{"formula": "α-cristobalite SiO2(101) with 4.9 Si-H per nm²", "case": "recoil ejection of H from the surface, H knocked outward at 0° to the surface normal, no atom higher, 1 H-Si bond to the substrate, 1.63 nm² supercell at 0 K", "xc": "r2SCAN", "remark": "on a coarse k-mesh that may miss the band edges", "theoretical band gap Eg of the slab prior to recoil [eV]": 7.44}
{"formula": "InGaZnO₄ in the amorphous state", "case": "O atom (bonded to 2 In and 1 Ga; 3.83 Å from the defect) at interstitial H (charge -1; as H on metal; nearest metals Zn at 1.7 Å, Ga at 1.7 Å, Ga at 3.1 Å, In at 3.4 Å and In at 3.4 Å)", "xc": "LAK on r²SCAN geometries", "remark": "such values missed their lab check; a learned potential made the glass; usually not the lowest form at this charge; includes a lasting rearrangement of the glass", "¹⁷O quadrupolar coupling constant C_Q [MHz]": 4.75}
{"formula": "Ba-doped SrTiO₃ perovskite (1 Ba replacing Sr per 4 f.u.)", "case": "stress-free, space group Pm, pseudocubic axes a ≤ b ≤ c", "xc": "PBEsol on r²SCAN+rVV10 geometries", "remark": "not checked against measurements; a lower form of the perovskite cell exists", "average barium Born charge along a [e]": 2.73, "⟨Z*bb⟩ of Ba [e]": 2.76, "average dynamical effective charge of barium in the c direction [e]": 2.76, "average strontium Born charge along a [e]": 2.57, "⟨Z*bb⟩ of Sr [e]": 2.57, "average dynamical effective charge of strontium in the c direction [e]": 2.57}
{"formula": "adsorbate-free Ru (0001) facet", "case": "surface Ru atom (bonded to 9 Ru, and to C of the adsorbate; level with the adsorbate-free surface's top heavy atom; one of 3 alike) beside the adsorbed product of the step InMe3 → InMe2* + Me*, surface coverage 0.99 nm⁻²", "xc": "r²SCAN ΔSCF on r²SCAN+rVV10 geometries", "remark": "its lab check passed, but had no case like this; the product may have lower forms", "Ru 3d5/2 core-electron binding energy (CEBE) from EF on a scale anchored to one measured line [eV]": 279.78, "EB(Ru 3d5/2) − EB(substrate Ru 3d5/2) [eV]": -0.21, "Ru 3d5/2 core-level shift excluding final-state screening, relative to the same line of the substrate [eV]": -0.16, "ΔBE_final(Ru 3d5/2) vs. substrate peak [eV]": -0.05}
{"formula": "H_i in a-In-Ga-Zn-O (In:Ga:Zn = 2:1:3)", "case": "simulation cell of 162 atoms, sample ID 3", "xc": "HISS", "remark": "a learned potential made the glass; the activation energy is too high, to judge by measurements", "long-range migration barrier from the lowest-energy site, charge state +1 [eV]": 1.53}
{"formula": "AlLuB₄", "sg": "Pbam, No. 55", "case": "r2SCAN cell and atomic positions, with b > a > c", "xc": "LAK + Boltzmann transport with a constant relaxation time", "remark": "the same calculation in r2SCAN missed its lab check on Hall coefficients for a constant mean free path; the mean Hall coefficient's sign depends on the scattering that is assumed; so anisotropic that a polycrystal's value can lie far from the mean", "normal Hall coefficient at 295 K (low field along a, negative for n-type conduction) [×10⁻¹⁰ m³/C]": 4.29, "weak-field ordinary Hall coefficient at 295 K with the magnetic field along the b axis [×10⁻¹⁰ m³/C]": -1.76, "low-field ordinary Hall coeff. (295 K, B ∥ c, n-type negative) [×10⁻¹⁰ m³/C]": -7.40, "low-field ordinary Hall constant at 295 K, averaged over field directions (positive if hole-like) [×10⁻¹⁰ m³/C]": -1.62}
{"formula": "O vacancy with added H near the amorphous HfO₂/amorphous InGaZnO₄ interface", "case": "1.1 Å from interface 1 on the amorphous HfO₂ side", "xc": "HISS", "remark": "one site in one model; one charge is only metastable; the passivant doesn't stay bonded at the defect; a nearby site is lower; a lower state of another sort isn't counted; includes a wider rearrangement of the stack; the same calculation in HSE06 missed its lab check", "thermodynamic charge-state transition energy (+3/+1) measured from the valence band top of amorphous InGaZnO₄ [eV]": 4.05}
{"formula": "cluster of 3 W atoms on the bare (0001) surface of α-Al₂O₃", "case": "most stable 3D or vertical isomer", "xc": "r²SCAN+rVV10", "shortest W-W distance in the cluster [Å]": 2.26, "shortest interatomic distance to O in the surface [Å]": 2.09, "cluster net charge from Bader analysis [e]": 0.10, "sum of the Hirshfeld spin moments of the cluster atoms [μB]": 0.1, "adhesion energy relative to the free cluster frozen in its supported geometry (positive = bound) [eV]": 5.24}
{"formula": "gas-phase reaction Hf(MeCp)2(CH3)2 + Si(NH2)4 → Hf(NHSi(NH2)3)(MeCp)(CH3)2 + MeCpH", "case": "second reactant: a molecular model of an amino group; surface modeled: silicon nitride; MeCpH: 1-methylcyclopentadiene", "xc": "ωB97X-D3(BJ)", "d(H–C) of the new bond in the second product [Å]": 1.11, "Mayer bond order (MBO) of the newly formed H–C bond in the second product": 0.92}
{"formula": "amorphous TiO2 with 4.1 OH per nm²", "case": "reaction O-H* + MoO2Cl2 → O-MoO2Cl* + HCl at a full inhibitor layer of butylphosphonic acid (bound by BuPO3H2 + OH* → PC4H10O3* + H2O; 3.4 per nm²), less one molecule per cell,, 1.46 nm² cell", "xc": "HSE06-D3(BJ)//r²SCAN+rVV10", "remark": "not checked against measurements; one patch of a glass that a learned potential made; the reference layer relaxed to a lower form; the separated products may be too high", "reaction energy between isolated reactants and isolated products [eV]": 0.91}
{"formula": "an N vacancy with added H near the interface of pseudomorphic Al0.25Ga0.75N on GaN(0001)", "case": "1.6 Å into the GaN from interface 1, the Ga face, (0001), of GaN against Al0.25Ga0.75N", "xc": "HISS", "remark": "one site in one model; not checked against measurements", "energy required to remove the H atom to a free neutral atom at fixed defect charge 0 [eV]": 2.38, "binding energy relative to an isolated H atom with the Fermi level at the conduction band minimum of GaN (positive = bound) [eV]": 1.98}
{"formula": "amorphous oxide with a metal composition of In:Ga:Zn = 3:2:1", "case": "O atom (neighbours Ga at 1.92 Å (which has 5 O), In at 2.17 Å (6 O), In at 2.20 Å (5 O), In at 2.32 Å (5 O)), melt-quench model no. 1, without defects", "xc": "r²SCAN ΔSCF", "remark": "not checked against measurements; a learned potential made the glass", "O 1s BE shift vs. mean O BE of the defect-free film [eV]": -0.06}
{"formula": "InCl₃ on the Si(100)-(2×1):Cl surface, one Cl on every dimer atom", "case": "molecularly adsorbed at 0.85 per nm²", "xc": "r²SCAN+rVV10", "Q_Bader(adsorbate), net [e]": -0.04, "vacuum level shift ΔE_vac due to adsorption [eV]": 0.59}
{"formula": "I/RuAl(110) with 1.0 I atoms nm⁻² adsorbed on the originally clean surface", "case": "reaction HI(g) → I(surface) + 1/2 H2(g), 1.00 nm² supercell", "xc": "RPBE//r²SCAN+rVV10", "remark": "r2SCAN+rVV10 missed its lab check; its electronic state is in doubt; r2SCAN+rVV10's magnetism here may be an artefact", "mean reaction energy between zero coverage and this coverage [eV]": -1.61}
{"formula": "gas-phase dissociation MeNH2 → CH2NH2 + H", "case": "parent molecule: methylamine", "xc": "CCSD(T)//ωB97X-D3(BJ)", "remark": "not checked against measurements", "bond dissociation energy (BDE) at 0 K [eV]": 3.94}
{"formula": "m-hafnium oxide", "case": "P_O, charge 0, spin 1/2, on the O site with 3 Hf at a mean 2.08 Å, about C1 symmetry, nucleus: O with 3 Hf at 2.06 to 2.17 Å, 2.59 Å from the atom with the most spin", "xc": "HSE06", "remark": "this charge is never the stable one", "¹⁷O isotropic hyperfine coupling constant [MHz]": -13.6, "anisotropic ¹⁷O hyperfine coupling constant b (A∥ = a + 2b) [MHz]": -5.79, "spin density integrated over the atom's Voronoi cell [electrons]": 0.036, "local s-channel spin population (PAW-sphere projection) [electrons]": 0.002, "integrated p spin density inside the atomic PAW sphere [electrons]": 0.028}
{"formula": "Mo", "sg": "Im-3m", "case": "Pd on Mo's site", "xc": "PBEsol", "remark": "this method missed its lab check", "ΔE^f (hydrostatic, ΔV/V0 = -1.5%) [meV]": -18, "ΔE^f (hydrostatic, ΔV/V0 = +1.5%) [meV]": 14, "formation energy shift under -2% in-plane biaxial strain on (110) [meV]": -32, "formation energy shift under +2% in-plane biaxial strain on (110) [meV]": 10, "formation energy change ΔE_form (uniaxial stress ∥ [100], -1% strain) [meV]": -12, "formation energy change ΔE_form (uniaxial stress ∥ [100], +1% strain) [meV]": -2}
{"formula": "α-iron", "case": "P_Fe", "xc": "RPBE", "remark": "this method missed its lab check", "ΔE^f (hydrostatic, ΔV/V0 = -1.5%) [meV]": 5, "ΔE^f (hydrostatic, ΔV/V0 = +1.5%) [meV]": -20, "formation energy shift under -2% in-plane biaxial strain on (110) [meV]": -4, "formation energy shift under +2% in-plane biaxial strain on (110) [meV]": -40, "formation energy change ΔE_form (uniaxial stress ∥ [100], -1% strain) [meV]": 0, "formation energy change ΔE_form (uniaxial stress ∥ [100], +1% strain) [meV]": -5}
{"formula": "aqueous-phase B–O hydrolysis of the borosilicate glass model B(OH)₂–OSi(OH)₃ with H₃O⁺ as the acid", "case": "3 extra explicit H2O, [etchant] = 1 M, associative pathway", "xc": "ωB97M-V/SMD//B3LYP-D4", "remark": "this method missed its lab check; probably too high, as the hydronium must stay beside the bond", "free energy of the pre-reaction complex with respect to the isolated reactants at 25 °C [kJ/mol]": 33.3, "activation free energy from the separated reactants to the first transition state (B–O bond formation) at 25 °C [kJ/mol]": 59.0, "G(first intermediate, adduct) − G(separated reactants) at 25 °C [kJ/mol]": 54.3, "G_rel of intermediate 2 (adduct, 25 °C, reference: reactants at infinite separation) [kJ/mol]": 62.8, "Gibbs energy ΔG at 25 °C of transition state 3 (boron–oxygen bond cleavage accompanied by hydrogen transfer) referenced to infinitely separated reactants [kJ/mol]": 75.5, "Gibbs free energy change from the separated reactants to the product complex at 25 °C [kJ/mol]": 37.0}
{"formula": "organosilica glass (SiCOH) with Si:CH3 = 3:1 (model composition Si₃₀C₁₀O₅₅H₃₀)", "case": "one CH4 molecule, most favorable site in one cell, center to nearest glass atom 3.06 Å before insertion, shortest contact after insertion 2.83 Å for H–H", "xc": "rev-vdW-DF2 on r²SCAN+rVV10 geometries", "remark": "not checked against measurements; the glass is a bond-switching model", "incorporation energy relative to the isolated gas species (negative if bound) [eV]": -0.31}
{"formula": "TlNa₂", "sg": "C222₁, No. 20", "case": "after r2SCAN structural relaxation, unit cell with a < c < b", "xc": "LAK + Boltzmann transport with a constant mean free path", "remark": "the same calculation in r2SCAN missed its lab check", "1/(e·abs(mean RH)) at 295 K [×10²² cm⁻³]": 0.163, "Hall mobility at 295 K divided by the mean free path in nm [cm² V⁻¹ s⁻¹]": 3.11}
{"formula": "HZO (HfZrO₄)", "sg": "Pc, No. 7", "case": "Hᵢ-Oᵢ pair, polar orthorhombic phase, Hf and Zr in alternate (001) planes, charge 0, spin 1/2, about C1 symmetry, nucleus: Hf with 8 O at 2.10 to 2.64 Å, 2.13 Å from the atom with the most spin", "xc": "PBEsol on HSE06 geometries", "remark": "this charge is never the stable one", "spin density integrated over the atom's Voronoi cell [electrons]": 0.001}
{"formula": "HfO₂ in the monoclinic P21/c phase with Zr on 25% of cation sites, the dopants occupying adjacent cation planes in turn, planes perpendicular to the polar-phase b axis", "case": "σ = 0, Hf₂₄Zr₈O₆₄ supercell", "xc": "HSE06 on r²SCAN+rVV10 geometries", "remark": "not checked against measurements", "relative energy with respect to the ferroelectric Pca2_1 phase [meV per formula unit]": -67.4}
{"formula": "adsorbate-free Rh (111) facet", "case": "Cl atom (bonded to Si, and to Rh of the surface) of intact adsorbed SiMe3Cl, surface coverage 1.01 nm⁻²", "xc": "RPBE ΔSCF on r²SCAN+rVV10 geometries", "remark": "its lab check passed, but had no case like this; at best metastable, as a reacted form is lower", "Cl 2p3/2 core-electron binding energy (CEBE) from EF on a scale anchored to one measured line [eV]": 199.58}
{"formula": "amorphous In-Ga-Zn oxide (In:Ga:Zn = 4:2:3)", "case": "O atom (neighbours Zn at 1.93 Å (which has 3 O), Zn at 2.02 Å (4 O), In at 2.17 Å (4 O), In at 2.18 Å (5 O); 2.6 Å from the defect) at an O vacancy holding one H (charge +1; as H on metal; the missing O was bonded to 2 In and 1 Zn; nearest metals In at 2.0 Å, Zn at 2.1 Å, In at 2.1 Å, Ga at 3.5 Å and In at 3.5 Å)", "xc": "r2SCAN", "remark": "such values missed their lab check; a learned potential made the glass", "¹⁷O quadrupolar coupling constant C_Q [MHz]": -2.34, "EFG asymmetry parameter η": 0.59}
{"formula": "forward reaction of the aqueous equilibrium CH₃C(O)OOH + [Si(OH)₃(BH₃)]⁻ ⇌ CH₃COOH + [Si(OH)₃(OBH₃)]⁻", "case": "solutes in molecular (undissociated) form, 1 M in pure water, implicit solvation only", "xc": "ωB97M-V/SMD//B3LYP-D4", "remark": "checked against only a few measurements", "ΔG_rxn at 25 °C [kJ/mol]": -488.2, "ΔrE (electronic) [kJ/mol]": -498.7}
{"formula": "reaction H₂O* + Cl* → HCl* + OH* on the Co/Si-terminated CoSi(100) surface", "xc": "r²SCAN+rVV10//rev-vdW-DF2", "remark": "the same calculation in rev-vdW-DF2 missed its lab check; only an estimate, as no saddle converged; the slab's lower magnetic state isn't used", "E_act vs. separately adsorbed reactants [eV]": 0.57}
{"formula": "substitutional Al on the Ga site in freestanding GaTe monolayer", "xc": "HSE06", "remark": "a lower bound, as the guest's own compounds aren't counted; not checked against measurements", "E_form of the neutral defect, Ga-rich, Al reference: fcc bulk [eV]": -0.13, "E_form of the neutral defect, Te-rich, Al reference: fcc bulk [eV]": -1.06}
{"formula": "an isolated pair of neutral Mg and W atoms", "case": "lowest electronic state found, classical scattering by the repulsive part of the potential, by centre-of-mass energy", "xc": "scalar-relativistic MP2", "remark": "not checked against measurements", "momentum-transfer cross section at 100 eV [Å²]": 3.83}
{"formula": "rutile TiO₂ with 2 Al_Ti and 1 V_O per 16-f.u. cell", "case": "lowest arrangement found, (101) film strained 50% of the way to the lattice of RuO2, space group P1, the ideal rutile cell's axes, single domain at 0 K and fixed strain", "xc": "PBEsol", "remark": "the same calculation in r2SCAN+rVV10 missed its lab check; the rutile cell can't hold a distortion that may lower it; for one orientation of the dopants; seems to include a switch that may be irreversible; the cell is polar, so this may be a frozen ferroelectric's response; r2SCAN+rVV10 missed a lab check of how strain shifts anatase's soft mode; undoped rutile TiO2 comes out much too soft", "out-of-plane induced polarization at 1 MV/cm (softer sense) [μC cm⁻²]": 27.97, "volumetric energy storage density (ESD) at 1 MV/cm across the film thickness in the softer bias polarity [J/cm³]": 5.21}
{"formula": "splitting of the Ge-Ge bond by HF under aqueous conditions in the GeH(OH)₂-GeH₃ cluster representing germanium", "case": "3 extra explicit H2O, [etchant] = 1 M, associative pathway", "xc": "ωB97M-V/SMD//B3LYP-D4", "remark": "this method missed its lab check; in ωB97M-V/SMD it lies below a neighboring minimum, so is no barrier from that side", "ΔG‡(TS1) relative to separated reactants (Ge–F formation + 2 H transfers, 25 °C) [kJ/mol]": 54.4, "free energy of the H-transfer transition state TS3 relative to the isolated reactants at 25 °C [kJ/mol]": 128.0}
{"formula": "h-ZrRuP", "sg": "P-62m", "case": "r2SCAN structure", "xc": "PBEsol + Boltzmann transport with a constant mean free path", "remark": "the same calculation in r2SCAN missed its lab check; so anisotropic that a polycrystal's value can lie far from the mean", "1/(e·abs(mean RH)) at 295 K [×10²² cm⁻³]": 0.813, "Hall mobility at 295 K divided by the mean free path in nm [cm² V⁻¹ s⁻¹]": 4.97}